Computed values

## GeSi<sub>2</sub> [No. 141], (101) slab, 15.2 Å film, hydrogen-capped
LDA results
E<sub>vac</sub> − E<sub>VBM</sub>: 4.6 eV

## RbGaBiH [No. 156]
PBEsol results
bulk elastic modulus: 23 GPa

## Sc<sub>2</sub>Hf<sub>2</sub>Co<sub>3</sub> [No. 166], (10-11) slab, 11.2 Å film
r2SCAN results
surface energy per unit area: 1.9 J/m^2

## MgAg<sub>2</sub>Cu [No. 139], (100) slab, 4.0 Å film
r2SCAN results
surface energy per unit area: 1.0 J/m^2